Calculated properties

Calculations on the band of the Hf-N stretch of N bonded to two C and Hf (mixed with the rock of CH3 bonded to N; symmetric N-C stretch of CH3 bonded to N; the higher in wavenumber of 2 such; one mode per cell) at the reacting site before the step O-Hf(C5H5)(NMe2)2* → O-HfH(C5H5)(NMe2)* + MeN=CH2 (earlier: HfCp(NMe2)3 binds at O-H and loses NMe2 as HNMe2) on (101)-oriented alpha-cristobalite SiO2 with 4.9 Q3 Si-OH surface sites per nm² (lateral cell size 1.6 nm²) with rev-vdW-DF2 (remark: such values missed their lab check in r2SCAN+rVV10) yield a harmonic wavenumber of 532 cm-1.